{"formula": "cubic As₄Pa₃", "sg": "I4̄3d", "case": "substitutional P impurity at the As site, 1 in every 16 substituted", "xc": "DFT-PBEsol", "N(E) within ~0.4 eV of E_F [states/eV per atom]": 1.584}
{"formula": "Na2TiTeO6", "sg": "R-3", "xc": "DFT-PBEsol", "remark": "without LO-TO splitting", "top zone-centre optical mode [cm^-1]": 831}
{"formula": "gamma-Ba₄O₉Ta₂", "sg": "P6₃/m", "case": "substitutional Hf impurity at the Ba site (site 2 of 3), 1 in every 8 substituted", "xc": "DFT-PBEsol", "calculated occupied-unoccupied gap [eV]": 0.000}
{"formula": "SrPb2O2Cl2", "sg": "C2/m", "case": "sheet, 2 layers", "xc": "rVV10", "cleavage energy E_cl [J/m²]": 0.4}
{"formula": "ordered MoSSe₀.₅Te₀.₅", "case": "freestanding sheet", "xc": "DFT (LDA)", "remark": "doubtful", "ionization potential (IP) [eV]": 5.2}
{"formula": "hexagonal AlFe₃Y₂(101̄0) surface", "sg": "P6₃/mmc", "case": "thickness t = 4.5 Å", "xc": "DFT-PBEsol", "work function φ [eV]": 3.0}
{"formula": "trigonal CZn", "sg": "P3̄m1", "case": "substitutional Si impurity at the C site, 1 in every 18 substituted", "xc": "HSE06+D3(BJ)", "substitutional energy [eV]": 3.0}
{"formula": "tetragonal CuPd₂Sn", "sg": "P4/mmm", "case": "neutral Pd on the Sn site, cell size N_atoms = 32", "xc": "AM05", "N(E) within ~0.4 eV of E_F [states/eV per atom]": 0.343}
{"formula": "rhombohedral Al₄Co₂Ir(0001) surface", "sg": "R3̄m", "case": "thickness t = 12.9 Å", "xc": "TM", "work function φ [eV]": 4.6}
{"formula": "tetragonal AgDyTe₂(001) surface", "sg": "P4̄2₁m", "case": "thickness t = 4.7 Å", "xc": "DFT-PBEsol", "surface energy [J/m²]": 0.3}
{"formula": "hexagonal Mn3Sn", "sg": "P63/mmc", "case": "Li substituting for Sn, 1 in 6", "xc": "DFT-r2SCAN", "remark": "doubtful: the cell may not be fully relaxed", "unit cell dimension a [Å]": 5.666, "c [Å]": 4.524, "average of the 12 shortest interatomic distances from the doping site [Å]": 2.816, "ΔV_atom/V_atom [%]": -5.076}
{"formula": "orthorhombic CoNb(010) surface", "sg": "Pnma", "case": "thickness t = 5.9 Å", "xc": "DFT-HSE06", "remark": "doubtful: it includes the strain energy of another functional's geometry", "surface energy [J/m²]": 2.8}
{"formula": "V2CdCl6", "sg": "C2/m", "case": "Ti substituting for V, 1 in 6", "xc": "rVV10", "remark": "not the ground state", "net spin magnetization integrated over the cell [μ_B]": 17, "largest single-site spin moment (m_max) [μ_B]": 2.567}
{"formula": "orthorhombic AlAu₂Sr₂", "sg": "Fdd2", "case": "neutral Al on the Au site, 30-atom cell, chemical potentials of the pure elements", "xc": "BLYP", "remark": "doubtful: it includes the strain energy of another functional's geometry", "energy of formation [eV]": 1.1}
{"formula": "rhombohedral S₆TeZn₇", "sg": "R3m", "case": "neutral Te on the Zn site (site 7 of 7), 42-atom cell, chemical potentials of the pure elements", "xc": "r²SCAN+D3(BJ)", "energy of formation [eV]": 3.3}
{"formula": "orthorhombic In₃Zr₅(110) surface", "sg": "Fmmm", "case": "thickness t = 12.7 Å", "xc": "DFT-HSE06", "work function φ [eV]": 4.1}